Calculated properties

With DFT-PBEsol, we obtain for HfNbP2 (P-6m2) a DOS near E$_{F}$ (about ±0.2 eV) of 0.429 states/eV per atom.
Calculations on LaCuOSe (P4/nmm) (-1.5% biaxial strain in the (110) plane, other dimensions held) with DFT-PBEsol yield an average electron effective mass of 0.54 m0.
Calculations on BClLi$_{4}$N$_{2}$ (P4/mmm, No. 123) with PET-OMat-S (machine-learned potential) yield an E$_{f}$ of -0.93 eV atom⁻¹.
With PBE+D3(BJ), we obtain for 3R-MoS$_{2}$ (R3m, No. 160) ((0001)-plane biaxial strain: -1%) an ε$_{s}$ of 13.0. In experiments on unstrained MoS2 (2H, P63/mmc), the static permittivity is 6.28 (along c, infrared reflectivity).
Calculations on C$_{2}$NbTa (C2/m, No. 12) (+1.6% [001] uniaxial strain, lateral dimensions fixed) with DFT (r2SCAN) yield a computed E$_{gap}$ of 0.00 eV.
Calculations on Cu3TaSe2Te2 (Cmm2) with HSE03 yield a computed minimum direct energy gap of 2.209 eV.
Calculations on MnNi (Amm2, No. 38) (under an applied pressure of 10 GPa) with DFT-PBE yield a computed E$_{gap}$ of 0.00 eV. As measured, MnNi (L1_0, P4/mmm) at ambient pressure has a band gap of 0 eV (a metal, no gap).
Calculations on Si2GeSn (R3m) (-1.5% uniaxial strain along [11-20]) with DFT (LDA) yield an average volume per atom of 23.2 Å³/atom.
Calculations on Ge$_{3}$Si$_{11}$ (Imm2, No. 44) with DFT-PBEsol yield a maximum distance from Ge to its first-shell neighbors of 2.391 Å.
Calculations on As$_{2}$Ga$_{5}$P$_{3}$ (R3m, No. 160) with vdW-DF2 yield an average volume per atom of 24.1 Å³/atom.
With PET-OMAD-S (machine-learned potential), we obtain for a 2D form of Te$_{2}$W (remark: without LO-TO splitting) a highest phonon wavenumber at q = 0 (without LO–TO splitting) of 244 1/cm.
Calculations on AgMgSiZn (F$\bar{4}$3m, No. 216) with DFT-PBEsol yield a DOS near E$_{F}$ (about ±0.2 eV) of 0.456 states/eV per atom and an avg. Fermi velocity v$_{F}$ of 9.284 10⁵ m/s.
Calculations on CdMnS$_{2}$Sb$_{2}$ (Pm, No. 6) with DFT (LDA) yield a Mn-site bond length averaged over the 6 nearest neighbours of 2.434 Å.
Calculations on TaNb7C4N4 (C2) (+2.4% biaxial strain in the (001) plane, other dimensions held) with MACE-MPA-0 (machine-learned potential) yield a strain-induced change in total energy of 25.61 meV atom⁻¹ and an average in-plane normal stress (+ tensile, − compressive) of 13.93 GPa.
Calculations on InGa4AlN6 (P3m1) (-3% uniaxial strain along [0001], other dimensions held) with DFT-PBEsol yield a mean distance to the closest neighbouring atom of 1.918 Å, a distance from aluminum to the closest atom in its first coordination shell of 1.863 Å and a maximum distance from Al to its first-shell neighbors of 1.930 Å.
Calculations on AlN$_{3}$Sc$_{2}$ (R3, No. 146) with PET-OMat-S+D3(BJ) (machine-learned potential) (remark: without LO-TO splitting) yield a highest phonon wavenumber at q = 0 (without LO–TO splitting) of 710 1/cm.
With DFT-PBEsol, we obtain for MgSe$_{2}$Sr (R$\bar{3}$m, No. 166) ((0001)-plane biaxial strain: -2.25%, cell clamped out of plane) a lowest zone-center optical phonon frequency (negative if imaginary) of 124.8 1/cm and an average electronic part of the relative permittivity of 6.224.
With DFT-PBE, we obtain for TiWN (P31m) a lattice parameter along the a axis of 5.139 Å, a c lattice constant of 4.807 Å, a density of 11.13 g/cm3, a mean distance to the closest neighbouring atom of 2.082 Å, a distance from tungsten to the closest atom in its first coordination shell of 2.073 Å and a maximum distance from W to its first-shell neighbors of 2.113 Å.
Calculations on N$_{5}$Nb$_{2}$Ta$_{2}$Ti (R$\bar{3}$m, No. 166) with vdW-DF-cx yield a computed E$_{gap}$ of 0.00 eV.
With PET-OMAD-S+D3(BJ) (machine-learned potential), we obtain for In3GaSe4 (P3m1) a compression modulus of 36 GPa.
With PET-OMAD-S (machine-learned potential), we obtain for zinc-blende GeSi (+2% [111] uniaxial strain, lateral dimensions fixed) a strain-induced change in total energy of 4.210 meV atom⁻¹ and a σ (uniaxial, tension positive) of 3.056 GPa.
With DFT-PBEsol, we obtain for La$_{2}$O$_{7}$TiZr (Cmc2$_{1}$, No. 36) (+2% [100] uniaxial strain, lateral dimensions fixed) a strain-induced change in total energy of 4.219 meV atom⁻¹ and a σ (uniaxial, tension positive) of 5.371 GPa.
Calculations on InN$_{3}$Sc$_{2}$ (C2/m, No. 12) ((001)-plane biaxial strain: -2.4%, cell clamped out of plane) with DFT (LDA) yield a computed E$_{gap}$ of 0.64 eV.
With PBE+U, we obtain for Ba$_{6}$O$_{18}$PtV$_{5}$ (P1, No. 1) a lattice parameter along the a axis of 5.747 Å, a b-axis lattice constant of 5.760 Å and a c lattice constant of 14.15 Å.